{"compound": "In2SiSeS2", "space_group": "P-1", "method": "r2SCAN and r2SCAN+rVV10", "largest ω_LO among the polar modes [cm⁻¹]": 546}
{"compound": "SbAsSe3", "space_group": "P21/m", "method": "r2SCAN with spin–orbit coupling", "remark": "The undoped crystal's own electrons and holes change the coefficient by 10 μV/K or more up to 10¹⁹ per cm³ at 600 K and up to 10²⁰ at 900 K, and the second set's often at heavier doping and lower temperature too. Those values, of which some even have their sign reversed, hang on the gap, and on giving electrons and holes the same relaxation time. r2SCAN usually makes a gap too narrow. HSE06 gives these bands a gap of 0.54 eV", "undoped conductivity-to-relaxation-time ratio in the third most conductive principal direction at 300 K [×10¹⁸ per Ω m s]": 0.0031, "undoped conductivity-to-relaxation-time ratio in the third most conductive principal direction at 600 K [×10¹⁸ per Ω m s]": 0.22, "undoped conductivity-to-relaxation-time ratio in the third most conductive principal direction at 900 K [×10¹⁸ per Ω m s]": 1.2}
{"compound": "benitoite-type BaSi4O9", "system": "at 600 K", "method": "r²SCAN", "cubic force at classical thermal amplitudes (% of harmonic)": 17, "four-phonon scattering as a percentage of all scattering of heat-carrying phonons": 12, "percentage of lattice thermal conductivity from wave-like tunnelling": 28}
{"compound": "AgInSnSe4", "space_group": "I-4", "system": "at 300 K", "method": "r2SCAN+rVV10", "phonon frequency below which 50% of the heat is carried for a grain size of 100 nm [cm⁻¹]": 30, "phonon frequency below which 90% of the heat is carried for a grain size of 100 nm [cm⁻¹]": 58}
{"compound": "weberite-type Dy3TaO7", "space_group": "C2221", "system": "at 300 K", "method": "r²SCAN", "a-axis lattice thermal conductivity [W m-1 K-1]": 2.0, "lattice thermal conductivity along the b axis [W m-1 K-1]": 2.4, "κ_L along c [W m-1 K-1]": 3.2}
{"compound": "alpha-boron oxide", "space_group": "P3121", "method": "r²SCAN", "percent a-axis strain at 1% volumetric strain": 0.16, "percent change in lattice parameter c per 1% change in volume": 0.68}
{"compound": "As2Te2S", "space_group": "P-1", "system": "electrons", "method": "r2SCAN with spin–orbit coupling", "remark": "The undoped crystal's own electrons and holes change the coefficient by 10 μV/K or more up to 10¹⁸ per cm³ at 600 K and up to 10¹⁹ at 900 K, and the second set's often at heavier doping and lower temperature too. Those values hang on the gap, and on giving electrons and holes the same relaxation time. r2SCAN usually makes a gap too narrow. HSE06 gives these bands a gap of 0.74 eV", "maximum PF/τ at 300 K with a Seebeck coefficient of at least 100 μV/K in magnitude [×10¹⁰ W/(m K² s)]": 12}
{"compound": "3R-tungsten diselenide", "method": "r2SCAN+rVV10", "F_vib including zero-point energy at 50 K [meV/atom]": 35, "F_vib including zero-point energy at 100 K [meV/atom]": 32, "F_vib including zero-point energy at 200 K [meV/atom]": 16, "F_vib including zero-point energy at 298 K [meV/atom]": -11, "F_vib including zero-point energy at 600 K [meV/atom]": -135, "F_vib including zero-point energy at 1000 K [meV/atom]": -359}
{"compound": "Ca2ZnAs2", "space_group": "Cmc21", "method": "r²SCAN", "highest linear electro-optical (Pockels) coefficient [pm/V]": 1.08, "largest product of the cubed refractive index and the Pockels coefficient [pm/V]": 29.8, "highest n³r normalized by the relative permittivity in the field direction [pm/V]": 1.79}
{"compound": "SrLaCoO4", "space_group": "Cmcm", "method": "r2SCAN+U", "mean vibrational wavenumber of the Sr sublattice [cm⁻¹]": 160, "mean vibrational wavenumber of the La sublattice [cm⁻¹]": 140, "mean vibrational wavenumber of the Co sublattice [cm⁻¹]": 320, "mean vibrational wavenumber of the O sublattice [cm⁻¹]": 381}
{"compound": "CaTe3O8", "space_group": "C2/c", "system": "hole carriers", "method": "r2SCAN with spin–orbit coupling", "S at carrier concentration 1e+18 cm⁻³ and T = 300 K [μV K⁻¹]": 689, "S at carrier concentration 1e+19 cm⁻³ and T = 300 K [μV K⁻¹]": 490, "S at carrier concentration 1e+20 cm⁻³ and T = 300 K [μV K⁻¹]": 292, "S at carrier concentration 1e+21 cm⁻³ and T = 300 K [μV K⁻¹]": 95}
{"compound": "NaPrO2", "space_group": "I41/amd", "system": "at 300 K", "method": "r²SCAN", "lattice thermal conductivity κ_L [W m-1 K-1]": 6.2, "κ_L (isotopically pure) [W m-1 K-1]": 6.2, "κ_lat (grain size 100 nm) [W m-1 K-1]": 3.9, "lattice thermal diffusivity α_L [mm²/s]": 2.7, "ρc_v [MJ/(m³ K)]": 2.26, "specific-heat-weighted anharmonic phonon linewidth in percent of frequency": 3.0}
{"compound": "monoclinic gallium telluride", "system": "hole carriers", "method": "HSE06 with spin–orbit coupling", "S at carrier concentration 1e+18 cm⁻³ and T = 600 K [μV K⁻¹]": 560, "S at carrier concentration 1e+19 cm⁻³ and T = 600 K [μV K⁻¹]": 363, "S at carrier concentration 1e+20 cm⁻³ and T = 600 K [μV K⁻¹]": 174, "S at carrier concentration 1e+21 cm⁻³ and T = 600 K [μV K⁻¹]": 45}
{"compound": "germanium monoxide", "space_group": "Pca21", "system": "at 300 K", "method": "r2SCAN+rVV10", "50% thermal conductivity accumulation frequency [cm⁻¹]": 48, "90% thermal conductivity accumulation frequency [cm⁻¹]": 101}
{"compound": "Y3TaO7", "space_group": "C2221", "system": "hole carriers", "method": "r2SCAN with spin–orbit coupling", "maximum PF/τ at 300 K with a Seebeck coefficient of at least 100 μV/K in magnitude [×10¹⁰ W/(m K² s)]": 6.6}
{"compound": "TaGe", "space_group": "P213", "method": "PBEsol with spin–orbit coupling", "Eliashberg coupling constant λ": 0.32, "Σλ_ν/λ for the three lowest phonon branches (ν = 1–3) [%]": 24, "superconducting T_c [K]": 0.00, "anisotropic superconducting transition temperature [K]": 0.00, "phonon-enhanced Sommerfeld coefficient [mJ/(K² mol of formula units)]": 2.1, "N_↑(E_F) + N_↓(E_F) [per eV per atom]": 0.34}
{"compound": "Ag3TaS4", "space_group": "P-43m", "system": "holes", "method": "r2SCAN with spin–orbit coupling", "peak thermoelectric power factor per relaxation time at 300 K [×10¹⁰ W/(m K² s)]": 16, "peak thermoelectric power factor per relaxation time at 600 K [×10¹⁰ W/(m K² s)]": 40, "peak thermoelectric power factor per relaxation time at 900 K [×10¹⁰ W/(m K² s)]": 58}
{"compound": "AgAlGe2O6", "space_group": "C2/c", "method": "r²SCAN", "F_vib including zero-point energy at 50 K [meV/atom]": 74, "F_vib including zero-point energy at 100 K [meV/atom]": 71, "F_vib including zero-point energy at 200 K [meV/atom]": 60, "F_vib including zero-point energy at 298 K [meV/atom]": 41, "F_vib including zero-point energy at 600 K [meV/atom]": -50, "F_vib including zero-point energy at 1000 K [meV/atom]": -225}
{"compound": "4H-lead iodide", "space_group": "P63mc", "system": "at 300 K", "method": "r2SCAN+rVV10", "κ_L ∥ a (within one 100 nm grain) [W m-1 K-1]": 0.70, "intragranular κ_lat along the b axis (grain size 100 nm) [W m-1 K-1]": 0.70, "lattice thermal conductivity along the c axis within a single 100 nm grain [W m-1 K-1]": 0.29}
{"compound": "LaP7", "space_group": "P21/c", "method": "r²SCAN", "high-frequency dielectric constant ε_∞": 12.5, "phonon contribution to the static permittivity": 2.97, "index of refraction": 3.53, "n_max − n_min": 0.194, "normal-incidence reflectivity from ε_∞": 0.312, "electronic part of the polarisability (α_el) [Å³ per formula unit]": 31.3}
{"compound": "Sr2ScTaO6", "space_group": "C2/m", "method": "r²SCAN", "high-frequency dielectric constant ε_∞": 4.29, "phonon contribution to the static permittivity": 30.0, "index of refraction": 2.07, "n_max − n_min": 0.014, "normal-incidence reflectivity from ε_∞": 0.122, "electronic part of the polarisability (α_el) [Å³ per formula unit]": 16.4}
{"compound": "Mg2Al2Se5", "space_group": "P-3m1", "system": "electrons", "method": "r2SCAN with spin–orbit coupling", "S at carrier concentration 1e+18 cm⁻³ and T = 300 K [μV K⁻¹]": -309, "S at carrier concentration 1e+19 cm⁻³ and T = 300 K [μV K⁻¹]": -140, "S at carrier concentration 1e+20 cm⁻³ and T = 300 K [μV K⁻¹]": -112, "S at carrier concentration 1e+21 cm⁻³ and T = 300 K [μV K⁻¹]": -50}
{"compound": "Ba7Ti2Ta4O21", "space_group": "R-3m", "system": "at 300 K", "method": "r²SCAN", "50% thermal conductivity accumulation frequency [cm⁻¹]": 54, "90% thermal conductivity accumulation frequency [cm⁻¹]": 271}
{"compound": "NaCr3O8", "space_group": "C2/m", "system": "at 300 K", "method": "r2SCAN+U", "cubic force at classical thermal amplitudes (% of harmonic)": 14, "four-phonon scattering as a percentage of all scattering of heat-carrying phonons": 23, "percentage of lattice thermal conductivity from wave-like tunnelling": 14}